* Mg<sub>2</sub>Hf<sub>5</sub>Zr<sub>3</sub>Zn<sub>2</sub> in Imm2, no. 44: DFT-HSE06 calculated band gap 0.0 eV
* CaCdOSe in P63mc: DD-RSH-CAM calculated band gap 2.8 eV